Q: What does DFT (PBE) give for a sheet of HfSeTe (+3.6% biaxial strain in its plane)?
A: The IP is 5.03 eV.

Task: estimate the DFT (PBE) result for an atomically thin sheet of BiSbSe3.
Answer: IP 5.73 eV

Q: What does TPSS give for an atomically thin sheet of ordered W0.5Mo0.5S2?
A: The IP is 5.88 eV.

Task: estimate the r2SCAN+D3(BJ) result for a sheet of MgCdCl4 (+0.75% biaxial strain in its plane).
Answer: IP 8.32 eV

Task: estimate the HSE03 result for an atomically thin sheet of TiZr2S6 (uniaxially strained in-plane by +2.4%, normal to a shortest lattice vector).
Answer: IP 6.60 eV

Q: What does r2SCAN meta-GGA give for a sheet of W2Se3S (+1.2% biaxial strain in its plane) (remark: doubtful)?
A: The IP is 5.36 eV.

Q: What does RPBE+D3 give for a sheet of KBiCl4?
A: The IP is 7.30 eV.

Q: What does DFT (PBE) give for an atomically thin sheet of GeSe (under an in-plane biaxial strain of +1.5%)?
A: The IP is 4.78 eV.

Q: What does LAK give for a sheet of MoSe2 (+1% biaxial strain in its plane)?
A: The IP is 5.61 eV.

Q: What does LAK give for an atomically thin sheet of Zr2SnPtSe8?
A: The IP is 5.74 eV.

Q: What does HSE06@PBE give for an atomically thin sheet of SnS2 (uniaxial strain of +1.6% parallel to the shortest primitive vector)?
A: The IP is 7.39 eV.

Q: What does PW91 give for an atomically thin sheet of InS?
A: The IP is 5.78 eV.

Q: What does r2SCAN meta-GGA give for a sheet of PtTe2?
A: The IP is 4.95 eV.

Q: What does HSE06@PBE give for a sheet of GaSe (on the lattice of GaTe)?
A: The IP is 6.02 eV.

Q: What does rev-vdW-DF2 give for a sheet of WMoSe3Te (+0.75% uniaxial strain along a shortest lattice vector) (remark: doubtful)?
A: The IP is 5.51 eV.

Task: estimate the DFT (PBE) result for an atomically thin sheet of SnO (under an in-plane biaxial strain of +0.8%).
Answer: IP 5.41 eV